Calculated properties

Crystal & Theory & Permanent dipole difference of the optical transition [D] \\
\hline
C_B(-1,0) C_B(-1,1) C_B(0,0) C_B(0,1) C_N(-1,-1) C_N(-1,0) C_N(0,-1) C_N(0,0) defect complex in hBN & r²SCAN Berry phase and orbital centroids & 5.44 \\